{"formula": "CsF3Hg2", "sg": "P-6m2", "xc": "r²SCAN+rVV10", "density [g/cm³]": 7.59, "energy above competing phases [meV/atom]": 239, "cohesive energy [eV/atom]": 2.47}
{"formula": "Cs2KSb", "sg": "F-43m", "case": "carriers: electrons", "xc": "a model fitted to full electron-phonon transport (PBEsol, on bands fitted to HSE06's)", "best power factor with electrons, as a mean over directions, by a model fitted to full matrix elements [μW/(cm K²)]": 4.2}